Compound, Symmetry, Case, Theory, Remark, Result
gaseous Co(CO)(NO)(py)⁻, -, "doublet, anion of: carbonyl(nitrosyl)(pyridine)cobalt", ωB97X-D3(BJ), -, distance from the cobalt centre to a ligand carbon atom 1.771 Å; minimum Co–N distance between central atom and ligand 1.738 Å; max. central atom-ligand distance d(Co-N) 1.927 Å; minimum C-Co-N angle 109 deg; largest carbon–cobalt–nitrogen bond angle 120 deg; angle between two Co–N bonds 131 deg
"SiO2(101) (α-cristobalite, single SiOH: 4.9 nm⁻²)", -, "surface O atom (bonded to Si, and to V of the adsorbate; 0.4 Å below the adsorbate-free surface's top heavy atom) beside the adsorbed product of the step O-VCl3* + H2O + H2O → O-VCl2(OH)* + HCl + H2O (earlier: VCl4 binds at O-H and loses Cl as HCl), coverage 0.61 per nm²", r²SCAN on r²SCAN+rVV10 geometries, the product may have lower forms, "ground-state q_Bader(O) -1.28 e; net Bader charge of the core-ionized oxygen atom, core-hole charge included -0.79 e"
Al(CH3CH(CH2)CH3)3* → Al(CH3CH(CH2)CH3)2* + CH3CH(CH2)CH3* on Al/Sc-terminated Al3Sc(111) with 3.4 N(CH3)2 nm⁻² preadsorbed, -, 2.03 nm² cell, RPBE//rev-vdW-DF2, "the layer rearranges into a higher form than its reference, and a lower one may exist; the barrier may be far too high, as the top wasn't joined to the reactant; getting through the layer probably has a higher barrier; no saddle, as the path falls straight to the products", "top of the proposed energy profile, with the gas-phase reactant as the zero of energy 3.47 eV"
orthorhombic TiSi2, Fddd, "S in an interstitial position, S takes a site of Si and pushes that atom out, under 1 bar each of H2S and H2, if no compound forms", RPBE on rescaled r²SCAN geometries, "not checked against measurements; the lowest interstitial has a host atom off its site, which may take a high barrier to reach", "log₁₀ ceq (dissolved S atoms per host atom, T = 800 °C) -14.9"
8-cation-layer free-standing (100) slab of NaCl-type GaN (Fm-3m), -, "2×2 cell, with 2 H2O taken up on each face per 36 Å² cell", LDA on r²SCAN+rVV10 geometries, the same calculation in r2SCAN+rVV10 missed its lab check; it may have no barrier to the lower form; only metastable, "surface energy (mean of both faces, relative to the crystal and free H2O at 0 K) -1.42 J/m2; binding energy per adsorbed H2O relative to the pristine film (negative for favorable binding) -2.968 eV"
galena (PbS), -, substitutional B on the Pb site, r²SCAN+rVV10 with HSE06 band edges + a hydrogenic model with r²SCAN's band mass, "spin-orbit coupling matters here, and is left out; this method missed its lab check", ε(1+/0) − Ev 0.80 eV; Ec − ε(1+/0) 0.00 eV
"wurtzite ZnO (0001) slab model (space group P63mc, 6 cation layers, no substrate)", -, "2×2 cell, with 3 × (NH2⁻ added on the positive face and H⁺ added on the negative face) per 36 Å² cell", r²SCAN+rVV10, not checked against measurements; the relaxation didn't fully converge, interlayer relaxation between cation layers 1 and 2 relative to the bulk (numbered from the positive polar surface) 3.9 %; interlayer relaxation between cation layers 2 and 3 relative to the bulk (numbered from the positive polar surface) 1.5 %; interlayer relaxation between cation layers 3 and 4 relative to the bulk (numbered from the positive polar surface) 1.4 %; interlayer relaxation between cation layers 4 and 5 relative to the bulk (numbered from the positive polar surface) 1.4 %; interlayer relaxation between cation layers 5 and 6 relative to the bulk (numbered from the positive polar surface) 1.7 %
"*N2H4 → *NH2NH + *H on C6H6*-precovered Mo(110), 1.7 C6H6* nm⁻²", -, 1.75 nm² cell, harmonic transition-state theory on r²SCAN+rVV10//rev-vdW-DF2, the same calculation in rev-vdW-DF2 missed its lab check on clean surfaces' barriers, "log10 of the forward rate constant in s⁻¹ at 200 °C 9.1; log10 of the forward rate constant in s⁻¹ at 300 °C 9.7; log10 of the forward rate constant in s⁻¹ at 400 °C 10.2; log10(k_rev/s⁻¹) at 300 °C, per site at unit coverages -3.3"